Simulation summary

r²SCAN predicts that Ba<sub>3</sub>Ga<sub>4</sub> (#71) (element: Ga) has a principal component of the electric field gradient at the gallium nucleus of -4.64 10²¹ V/m², an asymmetry parameter of the electric field gradient at the gallium site of 0.07, a nuclear quadrupole coupling constant (NQCC) of gallium-69 of 19.19 MHz and a ⁶⁹Ga nuclear quadrupole resonance frequency of 9.60 MHz.